First-principles data

Formula; System; Functional; Remark; Result
S diffusion along the coincidence interface of Cu(111) with two sheets of 2H-MoS2; 19:12 heterointerface supercell, azimuthal angle 6.6°, misfit strain of -0.2% and -0.2% accommodated in MoS2; RPBE+D4; "the same calculation in r2SCAN missed its lab check; an idealized interface"; "relative energy of substitutional S, referenced to the most stable S state there 0.00 eV; energy of the S–vacancy pair on the Cu lattice sites above the S ground-state configuration there 0.49 eV"
S diffusion along the Σ11 (113)[1-10] symmetric tilt grain boundary in fcc Au; -; r2SCAN; this method missed its lab check; "relative energy of substitutional S, referenced to the most stable S state there 0.00 eV; energy of the S–vacancy pair on the Au lattice sites above the S ground-state configuration there 0.04 eV; ΔE_int for S (interstitial or interstitialcy, relative to the most stable S state there) 0.58 eV"